DFT-PBE gives AlGaP2 in P-4m2, No. 115 (4/4 superlattice) a mean electron effective mass of 0.38 m_e.
MS2 gives In2AlGaP2As2 in Pm, No. 6 (3/3 superlattice) a mean electron effective mass of 0.08 m_e.
DFT (LDA) predicts that orthorhombic CaCl2 in Pnnm has a mean electron effective mass of 0.84 m_e.
DFT-PBE gives Sc2AlGaO6 in R3, No. 146 a mean electron effective mass of 0.61 m_e.
DFT (LDA) predicts that InGaAl2P4 in Pm, No. 6 (2/2 superlattice) has a mean electron effective mass of 0.37 m_e.
DFT-PBE predicts that InGa2AlAs2P2 in Pm (1 + 1 superlattice) has a mean electron effective mass of 0.09 m_e.
DFT-PBEsol gives wurtzite GaAs a mean electron effective mass of 0.03 m_e. When GaAs (phase not stated) is measured, the electron mass is 0.0665 m_e (band edge, low temperature).
DFT (LDA) gives marcasite-type OsP2 a mean electron effective mass of 0.75 m_e.